DFT results

ScSi(131) (#63), outer planes as cut: Si2/Sc/Sc/Si2 at depths of 0.0/0.4/1.7/2.1 Å, axes: 4.0 × 9.9 × 3.7 Å
functional: RPBE//rev-vdW-DF2
remark: not checked against measurements
surface formation energy (at mid-range chemical potentials): 1.6 J m⁻²

aqueous cleavage of the Si-O bond of SiH-O at a corner of the cage Si4O6, whose other corners bear H (a cluster model of hydrogen silsesquioxane) by water (helped by H3PO4), 1 M etchant, 3 more waters treated explicitly, associative channel
functional: PBE0-D3(BJ)/SMD//B3LYP-D4
remark: this method missed its lab check; a lower path may exist
ΔG‡(25 °C, largest rise from reactants or any earlier minimum): 57.1 kJ/mol
log10(k_Eyring/s⁻¹) per bond at 25 °C with 1 mol/L etchant: 2.8

Ta/Ir(111) interface with fcc Ir and a thin melt-quenched Ta layer, overlayer of 26 atoms/nm², configurational average (n = 2), 102 Å² surface supercell
functional: r²SCAN
remark: a learned potential made the layer
avg. Ir-Ta bond length, deposit–substrate: 2.85 Å

gas-phase dissociation GeCl2(OEt) → GeCl2 + OEt
functional: ωB97M-V//ωB97X-D3(BJ)
remark: not checked against measurements; a structure keeps a stray imaginary mode
BDE(0 K): 1.59 eV

clean Cu(111) surface, reaction [C4H10O3P]* + MoO2Cl2 → Cl* + [C4H10O3P]MoO2Cl* at a full inhibitor layer of butylphosphonic acid (bound by BuPO3H2 → PC4H10O3* + ½ H2; 5.4 per nm²), A = 1.48 nm² per cell
functional: optB88-vdW//r2SCAN+rVV10
remark: not checked against measurements; a higher saddle may lie on the way; from a constrained structure, not a true saddle; the top may be a constrained point on the way into the layer
transition-state energy relative to the separated reactants: 1.25 eV

clean (100) surface of cubic TaN after uptake of 10.4 Cl atoms/nm², surface area of 0.77 nm² per cell
functional: RPBE//r2SCAN+rVV10
remark: a rebuilt layer, which a real surface needn't reach; r2SCAN+rVV10's magnetism here may be an artefact; the slab may be too thin; the starting surface has a lower form
work function Φ: 4.96 eV
work function change relative to the unmodified surface: 2.02 eV

a-Al2O3 slab with 7.2 surface OH per nm², (benzene)(1,3-cyclohexadiene)ruthenium adsorbed, surface cell area 1.11 nm², p = 10 Pa
functional: transition-state theory on HSE06-D3(BJ)//r2SCAN+rVV10
remark: not checked against measurements; includes a surface proton's move; one patch of a glass that a learned potential made; the slab has a lower form
log10(equilibrium coverage) of the molecularly adsorbed species at 250 °C, as a fraction of sites and with reactions neglected: -3.9

amorphous In2O3, O atom (bonded to 3 In; 3.18 Å from the defect) at an O vacancy (charge 0; the missing O was bonded to 4 In; nearest metals In at 1.6 Å, In at 1.8 Å, In at 2.4 Å, In at 2.5 Å and In at 3.7 Å)
functional: r²SCAN
remark: not checked against measurements; a learned potential made the glass; with the core hole its sign may differ
O 1s binding energy shift without final-state effects, relative to the O average in the defect-free film: 0.05 eV
defect-induced initial-state shift in the O 1s binding energy of the same atom: 0.06 eV

Al3Sc (#221), copper incorporated on the aluminum sublattice (Cu_Al)
functional: RPBE on r2SCAN geometries
remark: not checked against measurements
dissolution energy of Cu with elemental bulk Cu and Al as reference states: -0.01 eV

low-density amorphous structure of InGaZnO4 at 5.24 grams per cubic centimetre, Zn atom (with a share of the trapped electrons; neighbours O at 1.92 and 1.94 Å; nearest metal Ga at 2.55 Å; 1.4 Å from the defect) at an O vacancy (charge 0; the missing O was bonded to 1 Ga and 2 Zn; nearest metals Zn at 1.4 Å, Zn at 1.6 Å, Ga at 1.6 Å, Zn at 3.5 Å and Ga at 3.6 Å)
functional: r²SCAN
remark: not checked against measurements; a learned potential made the glass; with the core hole its sign may differ
Zn 1s binding energy shift without final-state effects, relative to the Zn average in the defect-free film: 1.01 eV
defect-induced initial-state shift in the Zn 1s binding energy of the same atom: 1.09 eV

Ag_Si at the (110) twin boundary of MnP-type NiSi, 1 solute atom per 0.68 nm²
functional: r²SCAN
remark: not checked against measurements; the fracture surfaces are metastable
ΔW_sep per solute atom (Rice-Wang), solute at the most stable site of either fracture surface, negative for embrittlement: -0.85 eV
change in the Griffith work of interfacial separation due to the solute (most stable site on either fracture surface): -0.20 J m⁻²
surface segregation energy from a substitutional site in bulk NiSi, solute at its most stable site on either fracture surface (negative if bound): -1.37 eV

Si(111) covered by 1 ML F (one per top Si atom), etch step (*Si)3Si• + SF4(g) → (*Si)3SiF + SF3(g) (the dangling bond taking F from SF4), surface area of 1.15 nm² per cell
functional: HSE06-D3(BJ)//r2SCAN+rVV10
remark: this method missed its lab check on barriers; semilocal DFT tends to lower or remove radicals' barriers
activation barrier relative to the adsorbed state: 0.26 eV
transition-state energy relative to the separated reactants: -0.04 eV
reverse activation energy from the adsorbed products: 1.66 eV
effective activation energy Ea,eff (largest uphill climb from any state to a later one, desorption included): 0.26 eV